First-principles data

crystal, space group, functional, remark, ΔEf [eV atom⁻¹]
tetragonal Al2NiB2, "P4/mbm, no. 127", vdW-DF-cx, doubtful: it includes the strain energy of another functional's geometry, -0.2
D019 Ir3Mo, -, r²SCAN, -, -0.4